cubic MgO (Fm-3m, no. 225), Sc_Mg–Li_Mg, charge 0, atom: Li with 6 O at 2.09 to 2.24 Å, part of the defect by PBEsol ΔSCF on r2SCAN geometries (remark: such values missed their lab check, which had only other elements) -> Li 1s XPS chemical shift vs. Li on the Mg site (q = -1) 0.44 eV
monoclinic Ga2O3, Li_Ga–Al_Ga, charge -2, on the Ga site with 6 O at 1.94 to 2.07 Å, atom: Li with 6 O at 1.97 to 2.29 Å, part of the defect by PBEsol ΔSCF on r2SCAN geometries (remark: such values missed their lab check, which had only other elements) -> Li 1s XPS chemical shift vs. Li on the Ga site (q = -2) 0.03 eV